| Crystal | System | Theory | Remark | Result |
|---|---|---|---|---|
| bare Cu(111) surface | HfCl4 adsorbed on a full inhibitor layer of butylsilane (bound by SiH3(nBu) → SiC4H11* + ½ H2; 6.1 per nm²), slab cell with a surface area of 1.48 nm² | transition-state theory on optB88-vdW//r2SCAN+rVV10 | not checked against measurements; with estimated vibrations | base-10 logarithm of the rate constant for desorption of the intact molecule in s⁻¹ at 150 °C 12.5 |
| Ge(100)-(2×1):H with one H per dimer atom | reaction Ge-H* + HfCl4 → Ge-Cl* + HfHCl3, 1.28 nm² surface unit cell, gas-phase pressure of 10 Pa | transition-state theory on r2SCAN+rVV10 | this method missed its lab check on sticking probabilities | activation energy for reaction out of the adsorbed state from the Arrhenius equation at 250 °C 1.22 eV; log10 of the first-order pre-exponential factor for reaction of the adsorbed species in s⁻¹ at 250 °C 12.2; log10 k_fwd (k_fwd in s⁻¹, adsorbed reactant) at 250 °C 0.4; log10 of the rate constant of the reverse reaction in s⁻¹ at 250 °C 11.0; log10 of the probability of reaction per gas-surface collision at 250 °C -12.0 |
| non-crystalline SiO2 with 4.1 surface OH groups per square nanometer | reaction O-H* + MoO2Cl2 → O-MoO2Cl* + HCl at a full inhibitor layer of phenylphosphonic acid (bound by PhPO3H2 + OH* → PC6H6O3* + H2O; 3.4 per nm²), less one molecule per cell,, 1.45 nm² surface unit cell, gas-phase pressure of 10 Pa | transition-state theory on optB88-vdW//r2SCAN+rVV10 | not checked against measurements; one patch of a glass that a learned potential made; the slab has a lower form; with estimated vibrations | log10 k_fwd (k_fwd in s⁻¹, adsorbed reactant) at 400 °C 2.0 |
| pristine TiN(100) | reaction [C8H17O3P]H* + MoO2Cl2 → [C8H17O3P]MoOCl2(OH)* at a full inhibitor layer of octylphosphonic acid (bound by OctPO3H2 → PC8H18O3* + ½ H2; 5.0 per nm²), less one molecule per cell,, 1.78 nm² surface unit cell, gas-phase pressure of 10 Pa | transition-state theory on rev-vdW-DF2//r2SCAN+rVV10 | not checked against measurements; a higher saddle may lie on the way; from a constrained structure, not a true saddle; its electronic state is in doubt; the product can fall back, so it assumes a further step that takes 1 s; the top may be a constrained point on the way into the layer; with estimated vibrations | log10 of net reaction events per site per second at 250 °C, disregarding competing reactions -4.4; log10 of net reaction events per site per second at 400 °C, disregarding competing reactions -6.4; log10 of net reaction events per site per second at 550 °C, disregarding competing reactions -7.8 |
| bare Ru(0001) surface | reaction Hf(MeCp)2Me2 → C14H19Hf* + H* (by C-H scission; Hf(MeCp)2Me2 = dimethylbis(methylcyclopentadienyl)hafnium), 1.57 nm² surface unit cell, gas-phase pressure of 10 Pa | transition-state theory on rev-vdW-DF2//r2SCAN+rVV10 | this method missed its lab check on sticking probabilities; a higher saddle may lie on the way; a lower path may exist; assumes that the H is carried off; the adsorbed molecule has a nearly broken bond; with estimated vibrations | log10 of net reaction events per site per second at 150 °C, disregarding competing reactions 4.1; log10 of net reaction events per site per second at 250 °C, disregarding competing reactions 4.1; log10 of net reaction events per site per second at 350 °C, disregarding competing reactions 4.0; log10 of net reaction events per site per second at 450 °C, disregarding competing reactions 4.0 |
| bare Mo(110) surface | reaction HfCp2Me2 → Hf(C5H5)2Me* + Me* (HfCp2Me2 = bis(cyclopentadienyl)dimethylhafnium), 1.12 nm² surface unit cell, gas-phase pressure of 10 Pa | transition-state theory on optB88-vdW//r2SCAN+rVV10 | r2SCAN+rVV10 missed its lab check on sticking probabilities; a higher saddle may lie on the way; a lower path may exist; other bonds change too; the adsorbed molecule has a nearly broken bond | log10 k_fwd (k_fwd in s⁻¹, adsorbed reactant) at 250 °C 12.2 |
| bare W(110) surface | MoO2Br2 adsorbed on a full inhibitor layer of aniline (bound by aniline → C6H6N* + ½ H2; 2.7 per nm²), slab cell with a surface area of 1.48 nm² | rev-vdW-DF2//r2SCAN+rVV10 | not checked against measurements | molecular adsorption energy (negative if bound) -1.49 eV |
| aminated monoclinic HfO2(001), with 3.8 bridging NH2 and 3.8 bridging OH per nm² | reaction Ru(EtCp)2 → Ru(EtCp)* + EtCp* (Ru(EtCp)2 = bis(ethylcyclopentadienyl)ruthenium), 1.06 nm² cell | HSE06-D3(BJ)//r2SCAN+rVV10 | not checked against measurements; the slab has a lower form | energy change from isolated reactants to adsorbed products, surface annealed 1.74 eV |
| hydroxylated m-ZrO2(-111) surface (4.5 bridging OH/nm²) | reaction Ru(tmm)(CO)3 → Ru(tmm)(CO)2* + CO (Ru(tmm)(CO)3 = tricarbonyl(trimethylenemethane)ruthenium) at a full inhibitor layer of ethanol (bound by EtOH + OH* → C2H5O* + H2O; 4.5 per nm²), less one molecule per cell,, slab cell with a surface area of 1.33 nm² | ωB97M-V//r2SCAN+rVV10 | not checked against measurements; a spectator ligand has slipped on or left its metal | net reaction energy with reactants and products at infinite separation 1.40 eV |
| amorphous WO3 with 4.1 OH/nm² (model of the native oxide on W) | reaction Mo(cht)(CO)3 → Mo(cht)(CO)2* + CO (Mo(cht)(CO)3 = tricarbonyl(cycloheptatriene)molybdenum), slab cell with a surface area of 1.46 nm² | rev-vdW-DF2//r2SCAN+rVV10 | r2SCAN+rVV10 missed its lab check on barriers; a structure isn't fully relaxed; one patch of a glass that a learned potential made; the path was followed in a higher electronic state | E_TS − E_IS, with the adsorbed state as initial state (IS) 1.75 eV; ΔE_TS (vs. separated reactants) 0.95 eV |
| Si(100)-(2×1), with one NH2 and one H on each dimer, and every NH2 on the same side of the row | HfCl4 adsorbed, 1.18 nm² cell, gas at 10 Pa | transition-state theory on optB88-vdW//r2SCAN+rVV10 | not checked against measurements | log10 of the equilibrium fractional coverage by the intact molecule at 250 °C, ignoring reactions 0.0 |
| amorphous Si3N4 with 4.3×10¹⁴ cm⁻² NH2 and 4.3×10¹⁴ cm⁻² NH | reaction N-H* + Si(NCO)4 → N-Si(NCO)3* + HNCO, 1.16 nm² surface unit cell, gas-phase pressure of 10 Pa | transition-state theory on ωB97M-V//r2SCAN+rVV10 | r2SCAN+rVV10 missed its lab check on sticking probabilities; its edge-sharing tetrahedra may be unusually reactive; one patch of a glass that a learned potential made; the slab has a lower form | activation energy for reaction out of the adsorbed state from the Arrhenius equation at 250 °C 0.42 eV; log10 k_fwd (k_fwd in s⁻¹, adsorbed reactant) at 250 °C 7.1; log10 of the rate constant of the reverse reaction in s⁻¹ at 250 °C 2.8; log10 of the probability of reaction per gas-surface collision at 250 °C -3.0 |